L11 PtPd (space group R-3m, no. 166) was studied in MS2, where its density of states N(E) averaged over approximately EF ± 0.2 eV equals 1.673 states/eV per atom and its Fermi-surface average of vF equals 3.672 10⁵ m/s.
HfZrN2 (space group P-6m2, no. 187) was studied in DFT-PBE, where its density of states N(E) averaged over approximately EF ± 0.2 eV equals 0.253 states/eV per atom.